DFT results

When LiNb3O8 [Cm] is calculated with DFT (r2SCAN), the average Li vibrational frequency ωav is 321 cm-1, the average Nb vibrational frequency ωav is 252 cm-1 and the average O vibrational frequency ωav is 424 cm-1. We ran r2SCAN+U on K3Ca2UO6 [C2/m, #12] (calculated at 600 K) and found that its lattice thermal conductivity (kL) is 2.3 W m⁻¹ K⁻¹, its lattice thermal conductivity κl in the absence of isotopic disorder is 2.3 W m⁻¹ K⁻¹, its phonon thermal conductivity κph in grains of size 100 nm is 1.9 W m⁻¹ K⁻¹, its lattice contribution to the thermal diffusivity is 0.91 mm²/s, its CV/V is 2.47 MJ/(m³ K) and its heat-capacity-weighted anharmonic phonon linewidth as a percentage of frequency is 4.8. We ran hybrid DFT (HSE06) on TiRu7O16 [Immm, #71] and found that its high-frequency relative permittivity is 9.72, its refractive index is 3.12, its birefringence δ is 0.077, its reflectivity below the band gap is 0.264 and its electronic polarisability is 44.9 Å³ per formula unit. When Ce4N2Se3 [C2/c] (at 300 K) is calculated with DFT (r2SCAN), the lattice thermal conductivity along the a axis is 2.2 W m⁻¹ K⁻¹, the lattice contribution to the b-axis thermal conductivity is 2.4 W m⁻¹ K⁻¹ and the lattice thermal conductivity along [001] is 2.2 W m⁻¹ K⁻¹. We ran r2SCAN+rVV10 on HgZnSe2 [Pmn21] (at 300 K) and found that its frequency at 50% cumulative lattice thermal conductivity for 100 nm grains is 67 cm-1 and its frequency at 90% cumulative lattice thermal conductivity for 100 nm grains is 102 cm-1. We ran DFT (r2SCAN) on Al(SO4)F [C2/c] (at 300 K) and found that its frequency at 50% cumulative lattice thermal conductivity for 100 nm grains is 134 cm-1 and its frequency at 90% cumulative lattice thermal conductivity for 100 nm grains is 410 cm-1. We ran DFT (r2SCAN) on CaZn7O8 [P3m1, #156] and found that its cell volume per atom is 12 Å³/atom. We ran DFT (r2SCAN) on GeO2 [Ama2] and found that its ν of the strongest IR band is 842 cm-1, its intensity of the strongest IR band is 410 km/mol, its sum of infrared (IR) band intensities is 1772 km/mol and its ωLO,max is 968 cm-1. We ran hybrid DFT (HSE06) on Sr6TiO8 [Fm-3m] and found that its high-frequency relative permittivity is 3.37, its refractive index is 1.84, its birefringence δ is 0.000, its reflectivity below the band gap is 0.087 and its electronic polarisability is 26.5 Å³ per formula unit. We ran r2SCAN and r2SCAN+rVV10 on Cd(H2PO2)2 [C2/c] and found that its εs is 6. When KSb2 [C2/m, #12] is calculated with HSE06 + SOC, the S (undoped, τ ∝ 1/DOS, 600 K) is -524 μV K⁻¹ and the S (undoped, τ ∝ 1/DOS, 900 K) is -346 μV K⁻¹. We ran DFT (r2SCAN) on AgCrTeO6 [Cc] (at 600 K) and found that its phonon frequency at which cumulative κ_lat reaches 50% of the total is 62 cm-1 and its phonon frequency at which cumulative κ_lat reaches 90% of the total is 177 cm-1.